PuRb4O5 in I4/m by r²SCAN => net magnetic moment μ 0.20 Bohr magnetons per atom
La4CoBr5 in C2/m by r2SCAN+rVV10 => net magnetic moment μ 0.00 Bohr magnetons per atom